strontium silver oxide SrAgO₂ [#123]; r2SCAN-L; average volume per atom 15 Å3/atom
In₂SbTe [#123]; PET-OMAD-S (machine-learned potential); average volume per atom 28 Å3/atom
intermetallic MgLaSn [#139]; PBEsol; average volume per atom 28 Å3/atom
AgCuGa₂S₂Te₂ [#5]; HISS; average volume per atom 24 Å3/atom